W(110) (clean surface), reaction Hf(OiPr)4 → Hf(OiPr)3* + OiPr* (Hf(OiPr)4 = tetraisopropoxohafnium) at a full inhibitor layer of acetylacetone (enol) (bound by Hacac → C5H7O2* + ½ H2; 2.7 per nm²), 1.48 nm² of surface per supercell | r2SCAN+rVV10 (remark: not checked against measurements) | reaction energy with the products still adsorbed, referenced to the separated reactants: 1.03 eV
amorphous Si3N4 surface with 4.3 NH2 nm⁻² and 4.3 NH nm⁻², reaction N-H* + Ru(EtCp)(dmpd) → N-Ru(dmpd)* + EtCpH (Ru(EtCp)(dmpd) = (2,4-dimethylpentadienyl)(ethylcyclopentadienyl)ruthenium) at a full inhibitor layer of acetic acid (bound by AcOH + NH2* → C2H3O2* + NH3; 4.3 per nm²), 1.16 nm² of surface per supercell | rev-vdW-DF2//r2SCAN+rVV10 (remark: not checked against measurements; its edge-sharing tetrahedra may be unusually reactive; one patch of a glass that a learned potential made; the slab has a lower form) | ΔE_rxn (separated reactants → separated products): 2.30 eV
the reaction CH2CHCCH* → CHCHCCH* + H* on Si-terminated hexagonal MoSi2(10-11) | optB88-vdW//rev-vdW-DF2 (remark: not checked against measurements) | energy of reaction with all species adsorbed separately: 0.10 eV
decomposition of surface-bound MoO2Cl to surface-bound MoOCl and oxygen adatom on Mo(110) | RPBE//rev-vdW-DF2 (remark: this method puts whole depositions too far uphill) | energy of reaction with all species adsorbed separately: -0.70 eV